Calculated properties

HfVMo2N2 (Amm2, no. 38); DFT-HSE06; formation energy -0.65 eV per atom
SrNiPb3 (I4mm); DFT-r2SCAN; formation energy -0.31 eV per atom
Cs3AlF6 (I4/mmm); rSCAN (remark: doubtful: it includes the strain energy of another functional's geometry); formation energy -3.33 eV per atom
V2NbCo3 (P4/mmm); DFT-HSE06 (remark: doubtful: it relaxed to a cell whose proportions differ from the given one's by over 8%); formation energy -0.28 eV per atom